Calculated properties

PBEsol predicts that zincblende BeTe (biaxially strained by +1.5% in the (001) plane) has an extraordinary minus ordinary refractive index of -0.034. PBEsol gives K4ICl3 in Pm-3m an extraordinary minus ordinary refractive index of 0.000.